With PBEsol ΔSCF on HSE06 geometries, we obtain for an O atom (bonded to 3 La at 2.30 to 2.35 Å; 6.3 Å into the amorphous La2O3 from the interface) in a stack of amorphous HfO2 capped with amorphous La2O3 (remark: atoms' shifts narrowly missed their lab check; one small model of the interface) an O 1s core-level shift with respect to the mean binding energy in the a-La2O3 interior of -0.21 eV, an O 1s binding energy shift without final-state screening, measured from the average line inside the amorphous La2O3 of -0.17 eV and a final-state (relaxation) component of the O 1s chemical shift referenced to the mean peak position inside the amorphous La2O3 of -0.04 eV.
Calculations on an O atom (in C2H3O2; bonded to C, and to Hf of the surface; one of 2 alike) of reacted acetic acid (split into C2H3O2 (on Hf) and H (on O)) on (-111)-oriented monoclinic HfO2 after surface hydroxylation (2.3 × 10¹⁴ terminal and 2.3 × 10¹⁴ bridging OH groups/cm²) (coverage 0.76 per nm²) with HSE06 ΔSCF on r²SCAN+rVV10 geometries (remark: not checked against measurements; other products may be lower) yield an O 1s core-level shift with respect to C-bound O in gaseous AcOH of -0.99 eV.
With r²SCAN ΔSCF, we obtain for the vacancy-magnesium pair (VO–MgIn) in bixbyite indium oxide (charge +1, on the In site with 6 O at 2.13 to 2.23 Å, atom: O with 1 Mg at 2.10 Å and 3 In at 2.11 to 2.27 Å, 2.1 Å from the defect) (remark: such values missed their lab check) an O 1s core-level shift relative to the perfect crystal of 0.38 eV, an initial-state contribution to the O 1s core-level shift relative to the perfect crystal of 0.35 eV and a ΔE_B(O 1s) due to final-state effects (vs. the pristine host) of 0.03 eV.
Calculations on an O atom (neighbours Ga at 1.94 Å (which has 5 O), Zn at 1.97 Å (4 O), Zn at 2.09 Å (4 O), In at 2.16 Å (5 O)) in amorphous InGaZnO4 of low density (5.24 g/cm³) (defect-free, quenched sample 1) with r²SCAN ΔSCF (remark: not checked against measurements; a learned potential made the glass) yield a core-electron binding energy shift ΔCEBE of O 1s from the O mean in the defect-free film of 0.30 eV.
With PBEsol ΔSCF on r²SCAN geometries, we obtain for the hydrogen-silicon pair (H_i–Si_Hf) in ordered Hf0.5Zr0.5O2 [Pc, #7] (polar orthorhombic phase, Hf and Zr in alternate (001) planes, charge -1, atom: O with 1 Si at 1.66 Å and 2 Zr at 2.10 to 2.28 Å, 1.7 Å from the defect) (remark: such values missed their lab check) an O 1s XPS chemical shift vs. the equivalent site in the defect-free crystal of 0.90 eV and a ΔE_B(O 1s) relative to the perfect-crystal O site average of 0.68 eV.
Calculations on an O atom (of a hydroxyl; neighbours In at 2.16 Å (which has 6 O), In at 2.17 Å (6 O), In at 2.38 Å (5 O); H at 1.003 Å; 1.0 Å from the defect) at interstitial H (charge +1; as a hydroxyl; nearest metals Zn at 2.4 Å, In at 2.7 Å, In at 2.9 Å, In at 2.9 Å and In at 2.9 Å) in amorphous 5:1:3 indium-gallium-zinc oxide with r²SCAN ΔSCF (remark: a learned potential made the glass; includes a lasting rearrangement of the glass; without the cell's charged background, about 0.2 eV higher per unit of positive charge) yield a core-electron binding energy shift ΔCEBE of O 1s from the O mean in the defect-free film of 0.69 eV.
With PBEsol ΔSCF on r²SCAN+rVV10 geometries, we obtain for an O atom (in C6H19HfInN3O2; bonded to H and In; accepting an H bond from O) of the adsorbed product of the step In-O-H* + Hf(NMe2)4 → In-O-Hf(NMe2)3* + HNMe2 (earlier: InMe3 binds at O-H and loses Me as CH4, then H2O replaces the grafted group's Me with OH, releasing CH4 (twice)) on (101)-oriented α-cristobalite SiO2 with a single-silanol surface concentration of 4.9 × 10¹⁴ cm⁻² (coverage 0.61 per nm²) (remark: not checked against measurements; the product may have lower forms) an O 1s BE shift from O with 2 bonded H neighbors in H2O vapor of -2.57 eV.
Calculations on the tin-fluorine pair (SnZn–FO) in zinc oxide (charge +1, atom: O with 3 Zn at 1.99 to 2.03 Å and 1 Sn at 2.09 Å, 2.1 Å from the defect) with PBEsol ΔSCF on r²SCAN geometries (remark: such values missed their lab check) yield an O 1s core-level shift relative to the perfect crystal of 0.57 eV.